r2SCAN+D3(BJ) gives a Cu_Ni center in O1-NiO2 (space group P-3m1) (1 out of 9) a total spin magnetic moment of the cell of 1 μ_B and a largest atomic spin magnetic moment of 0.546 μ_B.
WC predicts that the (100) face of Mn2La2O3Se2 (space group I4/mmm) (slab thickness = 6.0 Å) (remark: not the ground state) has a work function φ of 2.81 eV.
r2SCAN+SOC gives the (111) surface of Pd3Ag (space group Pm-3m) (9.0 Å film) (remark: doubtful: it includes the strain energy of another functional's geometry) a γ_surf of 1.37 J m⁻².
AM05 predicts that a Bi_Sn center in SnMn3 (space group P63/mmc) (1 out of 6) has a near-Fermi-level density of states (DOS, window half-width ≈ 0.4 eV) of 1.227 states/eV per atom, an electron spin polarization in an energy window around E_F of 30.68 %, a total spin magnetic moment of the cell of 30.27 μ_B and a largest atomic spin magnetic moment of 1.704 μ_B.
optB86b-vdW predicts that the (110) surface of Tl2ReCl2Br4 (space group C2/m) (11.5 Å film) (remark: not the ground state) has a largest atomic spin magnetic moment of 2.289 μ_B.
HSE06 gives ordered La4PtSeTe1.5S0.5 (space group C2/m) (remark: doubtful: it includes the strain energy of another functional's geometry) a mixing energy relative to La4PtSeS2 and La4PtSeTe2 in the Imma structure of 40.23 meV per atom.
HISS+SOC predicts that BiLaCa2O6 (space group R-3) has a calculated energy gap of 4.68 eV.
r2SCAN-L predicts that a Cl_C center (site 1 of 4) in ordered Ta0.875Nb0.125C (space group R-3m) (with 4.17% chlorine) has a near-Fermi-level density of states (DOS, window half-width ≈ 0.4 eV) of 0.322 states/eV per atom.
r2SCAN gives a Cu_Au center in Au2LaGe2 (space group I4/mmm) (1 out of 10) a substitution energy E_sub of 0.12 eV.
PBEsol predicts that a S_Br center in ThPo2Br2 (space group C2/m) (1 out of 12) has a near-Fermi-level density of states (DOS, window half-width ≈ 0.4 eV) of 0.195 states/eV per atom.
PBEsol+U predicts that the (110) face of CrSc2F8 (space group C2/m) (slab thickness = 15.3 Å) has an electron affinity χ of 4.75 eV.
PBEsol predicts that the (10-10) face of GaMg2 (space group P-62m) (slab thickness = 9.4 Å) has a γ_surf of 0.71 J m⁻².
PET-OMAD-S+D3(BJ) (machine-learned potential) predicts that AlGa2As3 (space group C2) has a θ_D from the mean sound velocity of 326.2 K.
r2SCAN+SOC predicts that ZnAg2SiS4 (space group Pmn21) (remark: doubtful: it includes the strain energy of another functional's geometry) has a formation energy of -0.62 eV atom⁻¹.
PET-OMat-S (machine-learned potential) predicts that the (100) face of Cu2ErSi2 (space group I4/mmm) (slab thickness = 5.9 Å) has a γ_surf of 1.58 J m⁻².
WC predicts that the (100) face of NiLaBN (space group P4/nmm) (slab thickness = 7.4 Å) (remark: doubtful: it includes the strain energy of another functional's geometry) has a γ_surf of 1.90 J m⁻².
r2SCAN predicts that ordered CdSnP1.5As0.5 (space group C2) has a cell volume per atom of 26.2 Å^3/atom.
SG4 predicts that ordered W0.1Mo0.9 (space group P4/mmm) (remark: doubtful: it includes the strain energy of another functional's geometry) has a formation energy of 0.00 eV atom⁻¹.
LAK gives SrMgSn (space group Pnma) (remark: doubtful: it includes the strain energy of another functional's geometry) a formation energy of -0.53 eV atom⁻¹.
HSE06 predicts that Si substituting for Al (site 2 of 3) in MnAl6 (space group Cmcm) (8.33% Si) has a near-Fermi-level density of states (DOS, window half-width ≈ 0.4 eV) of 0.255 states/eV per atom.
r2SCAN predicts that an Er_Y center in hexagonal delafossite CuYO2 (1 out of 8) has a calculated HOMO-LUMO gap of 1.962 eV.
HSE06 gives ZnAuFe (space group P4/nmm) a total magnetic moment per atom of 0.95 μ_B/atom.
r2SCAN gives the (001) face of Ag2SrTe2 (space group C2/c) (slab thickness = 10.1 Å) an ionization energy of 4.95 eV.
PBEsol predicts that the (110) face of post-perovskite CoNaF3 (slab thickness = 8.5 Å) (remark: doubtful: the cell isn't fully relaxed) has an ionization energy of 4.61 eV.
SCAN+rVV10 predicts that a V_Al⁰ center (site 3 of 3) in ordered In0.375Ga0.25Al0.375As (space group Cm) (relative to the pure elements, supercell of 48 atoms) (remark: doubtful: it includes the strain energy of another functional's geometry) has an energy of formation of 3.41 eV.
HISS predicts that a Ba_Sr center in AgPdSrSi2 (space group I-4m2) (1 out of 5) has a near-Fermi-level density of states (DOS, window half-width ≈ 0.4 eV) of 0.335 states/eV per atom.
r2SCAN+rVV10 predicts that the (001) face of NiLaGe2 (space group Cmcm) (slab thickness = 6.3 Å) has a work function φ of 3.88 eV.
PBEsol predicts that the (110) face of AuPtW (space group P4/nmm) (slab thickness = 9.8 Å) has a work function φ of 5.00 eV.
r2SCAN predicts that an Ir_Pt center (site 4 of 4) in Sn2CuPt9 (space group P4/mmm) (1 out of 18) has a substitution energy E_sub of 0.67 eV.
HSE06 predicts that a neutral Ga-on-As antisite in Ga4P2AsSb (space group Pm) (32-atom cell, from the pure elements) (remark: doubtful: it includes the strain energy of another functional's geometry) has an energy of formation of 2.15 eV.
PBEsol gives ordered Sr0.75Ca0.25PdAg (space group Pmm2) a bulk elastic modulus of 79 GPa.
mBEEF predicts that Ru3Ti2Sc (space group P4/mmm) (remark: doubtful: it includes the strain energy of another functional's geometry) has a formation energy of -0.81 eV atom⁻¹.